Within GGA-PBEsol, AgNiCo2 (space group I4/mmm) is found to have a density of states within about 0.2 eV of the Fermi level of 1.300 states/eV per atom, a mean Fermi velocity of 2.577 10⁵ m/s, a spin polarisation near the Fermi level of -76.61 %, a shear modulus (Hill average) of 69.72 GPa, a Young's modulus (Hill average) of 186.6 GPa and an elastic constant C11 of 246.3 GPa. Within v2-sregTM, Al3Ag (space group Pmmn) is found to have a density of states within about 0.2 eV of the Fermi level of 0.296 states/eV per atom. Within LDA (VWN), the (110) surface of Zr2NbIn (space group P4/mmm) (7.5 Å film) is found to have a density of states within about 0.2 eV of the Fermi level of 1.190 states/eV per atom. Within GGA-PBEsol, the (101) surface of MgZr2Ir3 (space group P4/mmm) (12.4 Å film) is found to have a density of states within about 0.2 eV of the Fermi level of 0.506 states/eV per atom. AuPd6Sb2 (space group C2/m) was studied in r²SCAN, where its density of states within about 0.2 eV of the Fermi level equals 0.414 states/eV per atom. Pd2Ca5(001) surface (space group C2/c) (film 3.8 angstroms in thickness) was studied in r²SCAN+D3(BJ)-ATM, where its density of states within about 0.2 eV of the Fermi level equals 0.541 states/eV per atom. RhSc5Mg4 (space group P4/mmm) was studied in MGGAC (remark: doubtful), where its density of states within about 0.2 eV of the Fermi level equals 0.669 states/eV per atom. Within optB88-vdW, InPt2Ba(10-10) surface (space group P63/mmc) (film 12.0 angstroms in thickness) is found to have a density of states within about 0.2 eV of the Fermi level of 0.580 states/eV per atom. Within HSE, a (110)-oriented slab of Al2NiTa (thickness: approx. 8 Å, indexing: ordered cell, substitution: Ge for outermost Al) (remark: doubtful) is found to have a density of states within about 0.2 eV of the Fermi level of 0.221 states/eV per atom. Within GGA-PBEsol, Al2AuTi3(110) surface (space group P4/mmm) (film 8.0 angstroms in thickness) is found to have a density of states within about 0.2 eV of the Fermi level of 1.226 states/eV per atom. InRhRuTi (space group F-43m) was studied in r²SCAN, where its density of states within about 0.2 eV of the Fermi level equals 0.136 states/eV per atom. Within GGA-PBEsol, the (11-20) surface of SrPt2Ge (space group P63/mmc) (10.8 Å film) (remark: doubtful) is found to have a density of states within about 0.2 eV of the Fermi level of 0.402 states/eV per atom.